Computed values

- MoN/CdTe(001) Schottky contact: r²SCAN interface energy 0.79 J m⁻²
- iron dichloride (space group C2/m): r2SCAN+U+rVV10 shifted to the HSE06 gap n_∞ 1.89, electronic dielectric constant 3.58, optical constant n at 589 nm 1.93, long-wavelength birefringence 0.085, Δn at 589 nm 0.097, Abbe number 29 [expt.: FeCl2 (lawrencite, R-3m): refractive index = 1.567 (at 589 nm, hexagonal crystal)]